DFT results

With PBEsol at r²SCAN's lattice, we obtain for a pair made of H in an interstitial position and a C interstitial in C (carbon) (space group Fd-3m) (charge +1, Cs symmetry, local vibrational mode: the 3rd highest of 6 found about its light atoms, a bend or wag of H across its bond to C) a harmonic frequency of 1768 1/cm.

With HSE06 on r²SCAN geometries, we obtain for an O atom (bonded to 1 In and 2 Ga; 2.00 Å from the defect) at interstitial H (charge +1; as a hydroxyl; nearest metals In at 2.8 Å, In at 2.8 Å, Ga at 2.8 Å, In at 2.9 Å and Ga at 2.9 Å) in low-density a-InGaZnO4 (ρ = 4.75 g/cm³) (remark: such values missed their lab check; a learned potential made the glass) a ¹⁷O quadrupole coupling constant (C_Q) of 5.60 MHz.

With HSE06, we obtain for V_O in amorphous In-Ga-O (In:Ga = 1:5 at. ratio) (mean over 16 sites with 3 Ga around the O site) (remark: a learned potential made the glass; probably too shallow; leaves out levels buried in the valence band) an occupied defect-state KS energy minus CBM energy, charge 0 of -2.08 eV.

Calculations on the gas-phase reaction HfF2(OH)2 → HfF(OH)2 + F with a collision-limit estimate on ωB97M(2)//PBE0-D3(BJ) (remark: not checked against measurements) yield a maximum possible log10 k∞ at 200 °C, k∞ in s⁻¹ of -55.9, a maximum possible log10 k∞ at 300 °C, k∞ in s⁻¹ of -43.3 and a maximum possible log10 k∞ at 400 °C, k∞ in s⁻¹ of -34.4.

With ωB97M-V/SMD//B3LYP-D4, we obtain for the first transition state in the aqueous oxidation of the Ge-Ge bond of GeH2(OH)-GeH3 (a cluster model of germanium) by H2O2 (3 further explicit waters, etchant at 1 mol/L, multistep oxidation; at this point: Ge-O forms and 2 H transfers) a Ge–Ge(leaving group) Wiberg bond index of 0.95, an IAO partial charge of the central Ge of 0.68 e, an IAO charge q(Ge) of the leaving atom of 0.22 e and a Wiberg bond index (WBI) for the incipient Ge–O bond of 0.34.

With DD-r²SCAN, we obtain for C on Si's site next to a vacancy of Si in diamond cubic Si (space group Fd-3m) (in its lowest form at each charge) a minimum principal component of the elastic dipole tensor, charge state +1, Fermi level at the valence band maximum (positive for expansion) of -21.6 eV, an intermediate principal value of the force dipole tensor (elastic dipole, positive for dilation of the crystal) in the +1 charge state, E_F at the valence band top of -21.6 eV and a P_1 in the +1 charge state for E_F = E_v (elastic dipole principal values ordered P_1 ≥ P_2 ≥ P_3, positive for dilatation of the crystal) of -0.3 eV.

With HSE06, we obtain for a substitutional Ir impurity at the Hf site in monoclinic hafnium dioxide (space group P21/c) (with the pure elements as reservoirs) (remark: a hybrid suits this metal reservoir poorly; not checked against measurements) a formation energy with the Fermi level at midgap of 9.94 eV, a favoured charge state with the Fermi energy at the middle of the band gap of -1 e, a formation energy (charge +3, Fermi level at VBM) of 7.65 eV, a formation energy (charge +2, Fermi level at VBM) of 7.71 eV, a formation energy (charge +1, Fermi level at VBM) of 8.54 eV and a formation energy (charge 0, Fermi level at VBM) of 10.18 eV.

With HSE06 (relaxed in HSE06), we obtain for Cl interstitial in an amorphous In-Zn mixed oxide (In:Zn = 1:3 by moles of metal) (at a site where it rests at charge -1 as a chloride ion, with Cl bonded to Zn at 2.40 Å, Zn at 2.40 Å, Zn at 2.41 Å, Zn at 2.61 Å, Fermi level at the conduction band minimum, against ½Cl2) (remark: a learned potential made the glass; not checked against measurements; one site in one model) a formation energy of the defect in the -1 charge state of -0.21 eV.

With scalar-relativistic CCSD(T), we obtain for a two-atom system of uncharged Ti and Zr in free space (lowest electronic state found, spin-unrestricted) (remark: unlike r2SCAN's) a net number of unpaired electrons at 1.2 Å of 2, a net number of unpaired electrons at 1.3 Å of 2, a net number of unpaired electrons at 1.4 Å of 2 and a net number of unpaired electrons at 1.5 Å of 2.

With LAK ΔSCF on r²SCAN geometries, we obtain for an O atom (neighbours In at 2.12 Å (which has 4 O), In at 2.16 Å (5 O), In at 2.19 Å (5 O), In at 2.55 Å (5 O); 2.62 Å from the defect) at interstitial H (charge -1; as H on metal; nearest metals In at 1.8 Å, In at 2.0 Å, In at 2.8 Å, In at 3.2 Å and In at 3.3 Å) in amorphous In2O3 (remark: not checked against measurements; a learned potential made the glass; usually not the lowest form at this charge; without the cell's charged background, about 0.2 eV higher per unit of positive charge) a core-electron binding energy shift ΔCEBE of O 1s from the O mean in the defect-free film of -0.21 eV.

Calculations on NO* → N* + O* on Mo(110) with optB88-vdW//rev-vdW-DF2 (remark: not checked against measurements) yield a reaction energy with each species adsorbed separately of -3.22 eV.

With r²SCAN-D4//ωB97X-D3(BJ), we obtain for the gas-phase dissociative ionization e⁻ + MoCp(CO) → Mo(CO)⁺ + Cp + 2 e⁻ (remark: not checked against measurements; a ground state's spin is unsure) a thermochemical threshold at 0 K of 10.48 eV.

With B2GP-PLYP-D3(BJ)//ωB97X-D3(BJ), we obtain for gaseous SiBr(NMe2)3 (name: bromotris(dimethylamino)silane) (remark: not checked against measurements; the ion is at best metastable; a dipole-bound anion wouldn't show in this basis) an EA_adiab of -0.73 eV.

With RPBE ΔSCF on r²SCAN+rVV10 geometries, we obtain for a C atom (bonded to H and C, and to 3 Ru of the surface; one of 2 alike) of intact adsorbed C2H2 on clean Ru(0001) surface (coverage 0.99 per nm²) a C 1s core-level binding energy relative to E_F (calibrated against one experimental peak) of 283.92 eV.

With r2SCAN, we obtain for an O atom (bonded to 2 Ga and 2 Zn; 3.12 Å from the defect) at an O vacancy (charge 0; the missing O was bonded to 1 Ga and 2 Zn; nearest metals Zn at 1.3 Å, Ga at 1.8 Å, Zn at 2.8 Å, Ga at 3.0 Å and Zn at 3.1 Å) in amorphous Ga-Zn oxide (Ga:Zn = 2:1) (remark: such values missed their lab check; a learned potential made the glass; includes a lasting rearrangement of the glass) a ¹⁷O quadrupole coupling constant (C_Q) of -2.77 MHz and a η (EFG) of 0.56.

With rev-vdW-DF2, we obtain for an Ag(110) substrate with a pseudomorphic Re coating (remark: the same calculation in r2SCAN+rVV10 missed its lab check on wetting) a formation energy per atom of monolayer 1 relative to the unstrained bulk metal (negative = wetting) of 3.83 eV, a differential formation energy per atom of monolayer 2 (reference: unstrained bulk metal) of -0.86 eV, a differential formation energy per atom of monolayer 3 (reference: unstrained bulk metal) of 0.01 eV, an excess surface energy of the monolayer-covered substrate over the bare substrate, bulk-metal reference of 5.14 J/m^2, an energy released per atom on forming the first monolayer from free gas-phase atoms (positive if exothermic) of 4.26 eV and a ΔE_bury per atom (first ML beneath one substrate layer) of -0.91 eV.